First-principles data

Compound	System	Method	Remark	Initial-state ΔBE(N 1s) due to the defect (single atom, higher ΔBE of 2 site types 2.8 Å from defect center) [eV]	Initial-state contribution to the defect-induced N 1s binding-energy shift of an atom 2.9 Å from the defect's center [eV]	Change in N 1s binding energy on introducing the defect (initial-state model, single atom, lower in value of 2 kinds of site 3.2 Å from the defect centre) [eV]	Initial-state ΔBE(N 1s) due to the defect (single atom, higher ΔBE of 2 site types 3.2 Å from defect center) [eV]	Initial-state contribution to the defect-induced Si 2p binding-energy shift of an atom 3.3 Å from the defect's center [eV]	Initial-state contribution to the defect-induced Si 2p binding-energy shift of an atom 3.4 Å from the defect's center [eV]
GaN capped with Si<sub>3</sub>N<sub>4</sub> on its polar surfaces	N vacancy (charge 0; spin moment 1 μB; 3.4 Å into the amorphous Si3N4 from the interface at the Ga face (0001) of GaN; nearest its centre are Si at 1.5 Å, Si at 1.7 Å and Si at 1.8 Å) in a stack	PBEsol on HSE06 geometries	atoms' shifts narrowly missed their lab check; one small model of the interface	0.13	0.15	-0.15	0.14	0.08	-0.04